Computed values

O vacancy with added F near the amorphous HfO2/amorphous Al2O3 interface, 1.9 Å into the a-Al2O3 from interface 1; DFT (r2SCAN) (remark: one site in one model; not checked against measurements); Eb (positive if bound) vs. interstitial F 5.5 Å into amorphous Al2O3, EF at the conduction band minimum of amorphous HfO2 -0.44 eV